{"compound": "SiO2 (amorphous, F coverage 4.1 nm⁻²)", "system": "etch step (*O)2SiF2 + ClF3(g) → (*O)SiF3 + *OClF2 (ClF3 breaking the Si-O back bond; once the site has reacted with 1 HF), attack on the 1.60 Å bond of the Si with pre-reaction bonds to F (1.56, 1.57 Å) and O (1.60, 1.60 Å), in a cell of 1.45 nm²", "method": "r²SCAN+rVV10", "remark": "one patch of a glass that a learned potential made; one site of one small amorphous model; the surface is metastable, as it has a lower form; so low a frequency is only rough", "lower bound on the magnitude of the TS imaginary frequency [cm-1]": 84}
{"compound": "Ge(111), with one H on each top Ge atom", "system": "etch step (*Ge)3Ge(OH) + H2O(g) + H2O(g) → (*Ge)2Ge(OH)2 + *GeH + H2O(g) (H2O breaking the Ge-Ge back bond, with a second H2O as the proton's relay), 1.25 nm² cell", "method": "r²SCAN+rVV10", "lower bound on the magnitude of the TS imaginary frequency [cm-1]": 1083}